Relaxed structures from a DFT study of WCl5 adsorbed on Si0.5Ge0.5(100), with OH on each dimer's Si and H on its Ge, on alternate sides of the row

They can include metastable forms and reference structures, such as a clean host or a free molecule. Learned potentials proposed many of the starting structures, and made any amorphous part.

A slab (Cl5Ge28H24O4Si28W, net moment 1 μB), relaxed in r2SCAN+rVV10 with the first 32 atoms held:
90
Lattice="11.0667 0 0 0 11.0667 0 0 0 32" pbc="T T F"
H 3.598 0.842 5.015
H 9.121 0.841 5.006
H 4.704 1.916 5.021
H 10.257 1.954 5.036
H 0.807 3.582 5.037
H 6.372 3.599 5.017
H 1.93 4.685 5.029
H 7.483 4.721 5.046
H 9.133 6.326 5.044
H 3.584 6.371 5
H 4.724 7.489 5.036
H 10.237 7.505 5.044
H 0.831 9.102 5.049
H 6.342 9.119 5.042
H 1.928 10.234 5.017
H 7.467 10.225 5.018
Ge 2.767 0 5.959
Ge 8.3 0 5.959
Si 0 2.767 5.959
Ge 5.533 2.767 5.959
Ge 2.767 5.533 5.959
Si 8.3 5.533 5.959
Si 0 8.3 5.959
Si 5.533 8.3 5.959
Si 1.383 1.383 7.343
Ge 6.917 1.383 7.343
Si 4.15 4.15 7.343
Ge 9.683 4.15 7.343
Si 1.383 6.917 7.343
Si 6.917 6.917 7.343
Ge 4.15 9.683 7.343
Ge 9.683 9.683 7.343
Si 2.725 2.809 8.677
Si 0.055 5.515 8.7
Ge 5.536 5.528 8.723
Ge 2.752 8.273 8.74
Si 8.257 8.308 8.688
Si 5.546 11.056 8.716
Ge 0 0.04 8.763
Ge 8.33 2.736 8.785
Ge 4.118 1.394 9.998
Ge 9.677 6.91 9.978
Si 1.37 4.134 10.135
Si 6.933 4.152 10.066
Si 1.397 9.691 10.059
Si 9.711 1.396 10.225
Ge 4.156 6.91 10.217
Ge 6.905 9.679 10.164
Si 8.311 5.527 11.333
Ge 5.531 2.784 11.403
Ge 11.053 8.323 11.385
Si 2.774 11.044 11.353
Ge 8.331 0.004 11.642
Si 0.035 2.765 11.561
Ge 2.72 5.5 11.633
Si 5.526 8.313 11.614
Si 1.44 1.276 12.786
Si 7.006 6.851 12.767
Si 4.082 9.761 12.842
Ge 9.661 4.244 12.852
Si 9.759 9.613 12.92
Ge 6.82 1.431 12.97
Ge 4.185 4.076 12.998
Ge 1.289 6.991 12.963
Si 6.115 5.075 14.029
Si 4.983 0.425 14.146
Ge 3.224 2.139 14.142
Ge 8.779 7.775 14.11
Ge 2.259 8.895 14.141
Si 0.482 10.607 14.08
Ge 7.816 3.315 14.165
Si 10.521 6.054 14.177
H 8.296 8.123 15.53
H 2.702 2.437 15.555
H 8.21 3.038 15.62
O 5.867 5.808 15.595
H 6.13 6.744 15.619
H 2.666 8.565 15.585
O 11.047 11.064 15.589
O 5.319 10.907 15.652
O 10.769 5.658 15.754
Cl 2.981 5.391 16.074
H 0.608 5.549 16.069
H 0.608 0.46 16.151
H 5.565 0.477 16.331
Cl 5.249 3.074 16.832
W 4.887 5.314 17.432
Cl 4.8 7.616 17.682
Cl 6.962 5.311 18.371
Cl 3.678 4.824 19.266

A slab (Cl5Ge28H24O4Si28W, net moment 1 μB), relaxed in r2SCAN+rVV10 with the first 32 atoms held:
90
Lattice="11.0667 0 0 0 11.0667 0 0 0 32" pbc="T T F"
H 3.598 0.842 5.015
H 9.121 0.841 5.006
H 4.704 1.916 5.021
H 10.257 1.954 5.036
H 0.807 3.582 5.037
H 6.372 3.599 5.017
H 1.93 4.685 5.029
H 7.483 4.721 5.046
H 9.133 6.326 5.044
H 3.584 6.371 5
H 4.724 7.489 5.036
H 10.237 7.505 5.044
H 0.831 9.102 5.049
H 6.342 9.119 5.042
H 1.928 10.234 5.017
H 7.467 10.225 5.018
Ge 2.767 0 5.959
Ge 8.3 0 5.959
Si 0 2.767 5.959
Ge 5.533 2.767 5.959
Ge 2.767 5.533 5.959
Si 8.3 5.533 5.959
Si 0 8.3 5.959
Si 5.533 8.3 5.959
Si 1.383 1.383 7.343
Ge 6.917 1.383 7.343
Si 4.15 4.15 7.343
Ge 9.683 4.15 7.343
Si 1.383 6.917 7.343
Si 6.917 6.917 7.343
Ge 4.15 9.683 7.343
Ge 9.683 9.683 7.343
Si 2.724 2.809 8.68
Si 0.05 5.516 8.706
Ge 5.533 5.532 8.726
Ge 2.755 8.274 8.741
Si 8.258 8.303 8.693
Si 5.545 11.052 8.722
Ge 0.003 0.04 8.766
Ge 8.329 2.742 8.787
Ge 4.115 1.39 10
Ge 9.669 6.901 9.991
Si 1.373 4.138 10.136
Si 6.937 4.164 10.065
Si 1.396 9.683 10.061
Si 9.714 1.401 10.217
Ge 4.156 6.916 10.22
Ge 6.901 9.668 10.168
Ge 5.538 2.785 11.39
Si 8.291 5.539 11.367
Ge 11.063 8.305 11.387
Si 2.774 11.035 11.364
Si 0.027 2.78 11.568
Ge 2.715 5.511 11.643
Si 5.531 8.298 11.64
Ge 8.344 11.064 11.628
Si 1.415 1.27 12.787
Si 6.997 6.852 12.831
Ge 6.85 1.437 12.938
Ge 9.649 4.243 12.869
Si 9.773 9.612 12.895
Si 4.075 9.743 12.857
Ge 4.254 4.146 12.978
Ge 1.28 6.983 12.995
Ge 3.307 2.141 13.976
Si 5.045 0.398 14.131
Ge 8.768 7.824 14.124
Si 0.454 10.618 14.111
Ge 7.796 3.317 14.179
Si 6.124 5.116 14.17
Si 10.467 6.078 14.207
Ge 2.243 8.906 14.178
H 2.587 2.484 15.375
H 8.325 8.205 15.537
H 8.221 2.958 15.609
H 2.666 8.557 15.61
O 5.408 10.952 15.644
O 10.928 11.057 15.574
O 5.867 5.74 15.664
O 10.636 5.76 15.8
H 0.217 0.75 16.055
H 11.012 4.921 16.11
Cl 2.764 4.996 16.206
H 5.521 0.563 16.324
H 5.603 5.117 16.355
Cl 0.384 2.897 17.038
Cl 5.138 2.893 17.133
W 2.759 2.941 17.21
Cl 2.735 0.669 17.335
Cl 2.7 3.545 19.381

A slab (Cl5Ge28H24O4Si28W, net moment 1 μB), relaxed in r2SCAN+rVV10 with the first 32 atoms held:
90
Lattice="11.0667 0 0 0 11.0667 0 0 0 32" pbc="T T F"
H 3.598 0.842 5.015
H 9.121 0.841 5.006
H 4.704 1.916 5.021
H 10.257 1.954 5.036
H 0.807 3.582 5.037
H 6.372 3.599 5.017
H 1.93 4.685 5.029
H 7.483 4.721 5.046
H 9.133 6.326 5.044
H 3.584 6.371 5
H 4.724 7.489 5.036
H 10.237 7.505 5.044
H 0.831 9.102 5.049
H 6.342 9.119 5.042
H 1.928 10.234 5.017
H 7.467 10.225 5.018
Ge 2.767 0 5.959
Ge 8.3 0 5.959
Si 0 2.767 5.959
Ge 5.533 2.767 5.959
Ge 2.767 5.533 5.959
Si 8.3 5.533 5.959
Si 0 8.3 5.959
Si 5.533 8.3 5.959
Si 1.383 1.383 7.343
Ge 6.917 1.383 7.343
Si 4.15 4.15 7.343
Ge 9.683 4.15 7.343
Si 1.383 6.917 7.343
Si 6.917 6.917 7.343
Ge 4.15 9.683 7.343
Ge 9.683 9.683 7.343
Si 2.726 2.809 8.677
Si 0.055 5.515 8.699
Ge 5.535 5.528 8.722
Ge 2.753 8.273 8.74
Si 8.257 8.308 8.688
Si 5.546 11.057 8.716
Ge 0 0.039 8.763
Ge 8.331 2.735 8.785
Ge 4.118 1.394 9.999
Ge 9.678 6.911 9.977
Si 1.371 4.134 10.134
Si 6.93 4.151 10.063
Si 1.397 9.69 10.061
Si 9.711 1.394 10.225
Ge 4.159 6.91 10.217
Ge 6.906 9.68 10.165
Si 8.307 5.529 11.326
Ge 5.531 2.784 11.405
Ge 11.053 8.322 11.386
Si 2.773 11.045 11.355
Ge 8.332 0.003 11.645
Si 0.036 2.763 11.559
Ge 2.724 5.499 11.631
Si 5.529 8.313 11.614
Si 1.442 1.278 12.79
Ge 9.649 4.236 12.837
Si 7.011 6.853 12.768
Si 4.083 9.761 12.841
Si 9.76 9.611 12.923
Ge 6.82 1.429 12.971
Ge 4.187 4.078 13
Ge 1.292 6.987 12.96
Si 6.116 5.079 14.029
Si 4.982 0.425 14.147
Ge 3.226 2.142 14.146
Ge 8.793 7.765 14.113
Ge 2.26 8.894 14.14
Si 0.483 10.608 14.082
Ge 7.813 3.315 14.166
Si 10.529 6.023 14.158
H 8.303 8.113 15.532
H 2.709 2.441 15.56
H 8.218 3.041 15.618
O 5.866 5.814 15.59
H 6.126 6.749 15.615
H 2.67 8.558 15.582
O 11.051 11.062 15.593
O 10.81 5.481 15.688
O 5.317 10.905 15.653
H 0.586 0.522 16.126
Cl 3.004 5.35 16.183
H 0.519 5.801 16.16
H 5.55 0.477 16.336
Cl 5.271 3.046 16.841
W 4.95 5.293 17.459
Cl 4.83 7.589 17.747
Cl 7.073 5.294 18.284
Cl 3.86 4.787 19.366

A slab (Cl5Ge28H24O4Si28W, net moment 1 μB), relaxed in r2SCAN+rVV10 with the first 32 atoms held:
90
Lattice="11.0667 0 0 0 11.0667 0 0 0 32" pbc="T T F"
H 3.598 0.842 5.015
H 9.121 0.841 5.006
H 4.704 1.916 5.021
H 10.257 1.954 5.036
H 0.807 3.582 5.037
H 6.372 3.599 5.017
H 1.93 4.685 5.029
H 7.483 4.721 5.046
H 9.133 6.326 5.044
H 3.584 6.371 5
H 4.724 7.489 5.036
H 10.237 7.505 5.044
H 0.831 9.102 5.049
H 6.342 9.119 5.042
H 1.928 10.234 5.017
H 7.467 10.225 5.018
Ge 2.767 0 5.959
Ge 8.3 0 5.959
Si 0 2.767 5.959
Ge 5.533 2.767 5.959
Ge 2.767 5.533 5.959
Si 8.3 5.533 5.959
Si 0 8.3 5.959
Si 5.533 8.3 5.959
Si 1.383 1.383 7.343
Ge 6.917 1.383 7.343
Si 4.15 4.15 7.343
Ge 9.683 4.15 7.343
Si 1.383 6.917 7.343
Si 6.917 6.917 7.343
Ge 4.15 9.683 7.343
Ge 9.683 9.683 7.343
Si 2.723 2.812 8.674
Si 0.046 5.524 8.705
Ge 5.537 5.527 8.723
Ge 2.751 8.273 8.74
Si 8.259 8.306 8.691
Si 5.556 11.049 8.711
Ge 11.065 0.04 8.762
Ge 8.331 2.735 8.785
Ge 4.133 1.396 9.974
Ge 9.665 6.912 10.002
Si 1.365 4.141 10.129
Si 6.934 4.151 10.065
Si 1.39 9.689 10.059
Si 9.71 1.389 10.226
Ge 4.16 6.914 10.215
Ge 6.912 9.674 10.17
Si 2.796 11.043 11.319
Ge 5.534 2.773 11.39
Si 8.287 5.528 11.356
Ge 11.046 8.337 11.409
Si 0.024 2.774 11.553
Ge 2.719 5.502 11.62
Si 5.54 8.302 11.618
Ge 8.335 0.002 11.658
Si 1.48 1.301 12.736
Si 6.977 6.829 12.811
Si 4.094 9.768 12.816
Ge 9.635 4.223 12.861
Ge 6.829 1.438 12.971
Ge 4.206 4.086 12.96
Ge 1.278 6.976 12.964
Si 9.742 9.615 12.973
Si 0.567 10.598 13.988
Si 4.994 0.422 14.133
Ge 3.253 2.16 14.127
Si 6.039 5.097 14.123
Ge 8.767 7.747 14.125
Ge 2.301 8.866 14.128
Ge 7.768 3.342 14.177
Si 10.511 6.019 14.171
O 0.345 0.281 15.549
H 8.247 8.066 15.532
H 0.714 1.179 15.582
H 2.749 2.475 15.552
H 8.183 3.014 15.62
O 5.542 5.554 15.631
H 2.693 8.595 15.583
O 10.825 5.446 15.684
O 5.286 10.916 15.651
Cl 8.537 10.941 16.132
H 6.019 0.218 16.153
H 6.135 6.098 16.157
H 11.036 6.09 16.368
Cl 10.788 8.63 16.854
W 10.476 10.891 17.418
Cl 10.375 2.124 17.651
Cl 1.526 10.89 18.269
Cl 9.371 10.435 19.33
